formula; symmetry; system; functional; remark; result
interstitial F in amorphous In-Ga-Zn oxide (In:Ga:Zn = 3:1:2); -; at a site where it rests at charge -1 as a fluoride ion, with F bonded to In at 2.07 Å, In at 2.11 Å, Fermi level at the conduction band minimum, against ½F2; HISS; "a learned potential made the glass; not checked against measurements; one site in one model"; formation energy of the defect in the -1 charge state -3.97 eV
amorphous 1:3:6 indium-gallium-zinc oxide; -; "Ga atom (neighbours O at 1.85, 1.87 and 1.91 Å; H at 1.85 Å; nearest metal Ga at 2.72 Å; 1.8 Å from the defect) at an O vacancy holding one H (charge 0; as H on metal; the missing O was bonded to 1 Ga and 3 Zn; nearest metals Ga at 1.8 Å, Zn at 1.9 Å, Zn at 2.4 Å, Zn at 2.7 Å and Ga at 2.9 Å)"; LAK on r²SCAN geometries; "not checked against measurements; a learned potential made the glass; it may ionize in a larger cell; the isotropic part lacks core polarization; this form is never the stable one in HSE06"; "isotropic ⁶⁹Ga hyperfine interaction A_iso 1019 MHz; smallest-magnitude principal value of the ⁶⁹Ga hyperfine tensor 980 MHz; intermediate-magnitude principal value of the ⁶⁹Ga hyperfine tensor 984 MHz; principal value of A(⁶⁹Ga) with the largest magnitude 1093 MHz"
non-crystalline Ga₂O₃; -; "O atom (bonded to 3 Ga; 3.22 Å from the defect) at an O vacancy holding two H (charge +2; as one H on metal and a hydroxyl; the missing O was bonded to 3 Ga; nearest metals Ga at 1.8 Å, Ga at 1.9 Å, Ga at 2.2 Å, Ga at 2.8 Å and Ga at 2.9 Å)"; LAK on r²SCAN geometries; "such values missed their lab check; a learned potential made the glass"; ¹⁷O quadrupolar coupling constant C_Q 4.85 MHz
aqueous [Cu(C2H3N3)(OH)]; -; "linear, singlet, ligand bound by 1 ring N, protonated at ring N; ligand, in any protonation state: 1,2,4-triazole"; ωB97M-V/SMD//B3LYP-D4 with no outer waters; -; "Cu IAO atomic charge 0.68 e; intrinsic atomic orbital charge on the 1,2,4-triazole ligand 0.14 e; IAO fragment charge of the hydroxido ligand -0.82 e; partial charge on the most positive H atom from intrinsic atomic orbital analysis 0.390 e"
Si₂Cl₆* dissociation into SiCl₂SiCl₃* and Cl* on Si-terminated CoSi₂(111) with 2.7 preadsorbed Co atoms per nm²; -; supercell area of 1.12 nm²; harmonic transition-state theory on RPBE//rev-vdW-DF2; "an adsorbate has partly split; DFT didn't follow the whole path; the saddle is mainly another motion than the bond's breaking"; log10 of the reverse rate constant in s⁻¹ at 300 °C, per site at unit coverages 0.0
gas-phase reaction AlMe2I → AlMeI + Me; -; -; ωB97M(2)//PBE0-D3(BJ); not checked against measurements; bond dissociation enthalpy (BDE) at 298 K 345.8 kJ mol⁻¹
polar orthorhombic (Pca21) ZrO2 with Y on 6.25% of the cation sites and compensating vacancies on 1.56% of the O sites; -; (001) film at -3% biaxial strain, one quasi-random Zr30Y2O63 cell, single domain, axis 1 the long one and 3 along the polarization as counted from fluorite; DFT (PBEsol); "not checked against measurements; functionals disagree widely"; stress-form piezoelectric constant (e33) -0.50 C m⁻²
Pt₂Ca₂Ge; C2/c; crystal structure from r²SCAN, cell edges b, c, a in order of increasing length; r²SCAN + Boltzmann transport with a constant mean free path; not checked against measurements; "orbital magnetoresistance with the field perpendicular to the current (three-axis average, field × mean free path = 100 T nm) 2.0 %; orbital magnetoresistance with the field perpendicular to the current (three-axis average, field × mean free path = 1000 T nm) 53 %; orbital Δρ/ρ (B ∥ I, three-axis average, Bℓ = 100 T nm) 1.2 %; orbital Δρ/ρ (B ∥ I, three-axis average, Bℓ = 1000 T nm) 32 %"
monolayer of SnTe isostructural with SnS; -; nonpolar phase at the polar phase's lattice constants, under -1% biaxial strain; r2SCAN meta-GGA; not checked against measurements; energy relative to the polar phase 22.53 meV per 4-atom cell
ZnGaInO₄; P2/m; Sn at the In position, cation-ordered supercell, global-minimum configuration found per charge state; HSE06 hybrid DFT; not checked against measurements; "V_rel (q = +1, E_F = VBM) 0.5 Å³; relaxation volume of the defect with charge +1, electron chemical potential at the CBM 4.2 Å³; dE_f/dε_∥ ((001) biaxial strain, tension positive, charge state +1, E_F = E_VBM) 115 meV/%; strain derivative of the defect formation energy under uniaxial tension along [100], charge state +1, Fermi level at the VBM 28 meV/%"
exchange reaction AlH(CH₃)₂(g) + SiH₂Cl₂(g) → AlH₂(CH₃)(g) + SiHCl₂CH₃(g); -; -; transition-state theory with Eckart tunneling on PW6B95-D3(BJ)//ωB97X-D3(BJ); not checked against measurements; "log10 of the high-pressure-limit rate constant (cm³ molecule⁻¹ s⁻¹) at 100 °C -24.1; log10 of the high-pressure-limit rate constant (cm³ molecule⁻¹ s⁻¹) at 200 °C -22.3; log10 of the high-pressure-limit rate constant (cm³ molecule⁻¹ s⁻¹) at 300 °C -21.0; log10 of the high-pressure-limit rate constant (cm³ molecule⁻¹ s⁻¹) at 400 °C -20.2"
ScAl₃; -; (132)-oriented surface, L12 structure, unreconstructed, vicinal to (111), lowest-energy edge termination in PBEsol at midway chemical potentials, whose least coordinated atom is Sc with 6 neighbours, with 0.33 more Sc atoms per period than the crystal and its terraces would have; RPBE on rescaled PBEsol geometries; not checked against measurements; surface energy per unit area (chemical potentials midway between the pure elements' limits) 1.35 J m-2
Y,Ge-codoped polar orthorhombic (Pca2_1) Hf₀.₅Zr₀.₅O₂ with Y on 6.25% and Ge on 3.12% of the cation sites and compensating vacancies on 1.56% of the O sites; -; zero stress, one Zr₁₅Hf₁₄Y₂GeO₆₃ SQS supercell, coherent switching path through the t-phase; DFT-LDA; "the same calculation in r2SCAN+rVV10 missed its lab check; real films switch at far lower fields"; "intrinsic E_c from the steepest slope of the path (forward) 10.0 MV/cm; E_c,int from the path's maximum slope, backward direction 7.0 MV/cm"
the reaction HCOOH* → COOH* + H* on Mo(110) precovered with 7.1 F per nm²; -; 1.12 nm² cell; harmonic transition-state theory on RPBE//rev-vdW-DF2; "the barrier may be too high, as the path starts above the reactants' lowest state; the layer rearranges into a higher form than its reference, and a lower one may exist"; log10 of the reverse rate constant in s⁻¹ at 300 °C, per site at unit coverages 5.6
an isolated pair of neutral Cs and Au atoms; -; lowest electronic state found, relative to the separate atoms; scalar-relativistic LDA; not checked against measurements; "interatomic potential at 1.5 Å 37.71 eV; interatomic potential at 1.6 Å 23.94 eV; interatomic potential at 1.8 Å 8.729 eV; interatomic potential at 2 Å 1.964 eV; interatomic potential at 2.2 Å -1.090 eV; interatomic potential at 2.4 Å -2.489 eV"
the reaction cyclo[CH2CH2CH2CH2CH2CH2]* → cyclo[CH2CH2CH2CH2CH2CH]* + H* on N/Ti-terminated TiN(100); -; -; harmonic transition-state theory on rev-vdW-DF2; this method missed its lab check on barriers; "log10 of the rate constant of the forward reaction in s⁻¹ at 200 °C -3.0; log10 of the rate constant of the forward reaction in s⁻¹ at 300 °C -0.5; log10 of the rate constant of the forward reaction in s⁻¹ at 400 °C 1.2; log10 of the reverse rate constant in s⁻¹ at 300 °C, per site at unit coverages 8.4; log10 of the reactive uptake coefficient per gas-surface collision at T = 300 °C -11.9"